{"compound": "interstitial C near the interface of SiO2 on the polar faces of 4H-SiC (model 3)", "system": "5.4 Å into the 4H-SiC from interface 2, the C face, (000-1), of 4H-SiC against SiO2, bonded to 1 C + 2 Si at charge +2, bonded to 4 Si at charge -2", "method": "HSE06", "remark": "one site in one model; the defect moves or rebonds away from this site; its depth differs with its charge", "total spin magnetization in charge state -2 [μB]": 0.00, "shortest bond length of the C atom, to Si, charge state -2 [Å]": 1.795, "intrinsic atomic orbital (IAO) partial charge of C in charge state -2 [e]": -1.07}